HSE06 predicts that BaCd(CO3)2 (R-3) has a calculated E_g (direct) of 5.71 eV.
HSE06 gives K3NaMo2O8 (C2/c) a calculated E_g (direct) of 5.96 eV.
r2SCAN0 predicts that R-niobium(V) oxide has a calculated E_g (direct) of 5.64 eV, a D_calc of 4.59 g/cm³ and an E_hull (compound itself excluded from the hull) of -84 meV/atom. When Nb2O5 (orthorhombic, Pbam) is measured, the band gap is 3.5 eV. When Nb2O5 (phase not stated) is measured, the density is 4.5 g/cm³.
HSE06 gives KLuZnTe₃ (potassium lutetium zinc telluride) (Cmcm, #63) a calculated E_g (direct) of 2.11 eV and a calculated E_g (with SOC) of 1.84 eV.
HSE06 gives CuAuTeSe3 (P21/m) a calculated E_g (direct) of 1.06 eV, a calculated E_g (with SOC) of 0.53 eV, a D_calc of 6.98 g/cm³ and an E_hull (compound itself excluded from the hull) of 27 meV/atom.
HSE06 gives GeLi₂MgTe₄ (I-42m, #121) a calculated E_g (direct) of 1.84 eV, a calculated E_g (with SOC) of 1.43 eV, a D_calc of 4.18 g/cm³ and an E_hull (compound itself excluded from the hull) of 13 meV/atom.
HSE06 predicts that La3YO6 (R-3) has a calculated E_g (direct) of 5.38 eV.
HSE06 predicts that BaOTeZn (Cmcm, #63) has a calculated E_g (direct) of 2.54 eV.
HSE06 predicts that CdPt₃O₆ (cadmium platinum oxide) (Cmmm, #65) has a calculated E_g (direct) of 1.21 eV.
r2SCANh predicts that Ba₄Nb₂WO₁₂ (barium niobium tungsten oxide) (R-3m, #166) has a calculated E_g (direct) of 3.99 eV, a calculated E_g (with SOC) of 3.92 eV, a D_calc of 6.77 g/cm³ and an E_hull (compound itself excluded from the hull) of 18 meV/atom.
r2SCAN0 predicts that gamma-calcium orthogermanate has a calculated E_g (direct) of 6.72 eV, a D_calc of 3.60 g/cm³ and an E_hull (compound itself excluded from the hull) of -37 meV/atom. Experimentally, it has a density of 3.53 g/cm³ (γ, olivine type).
HSE06+D3 gives ScInS₃ (scandium indium sulfide) (Cmc2₁, #36) a calculated E_g (direct) of 2.75 eV, a D_calc of 3.80 g/cm³ and an E_hull (compound itself excluded from the hull) of 50 meV/atom.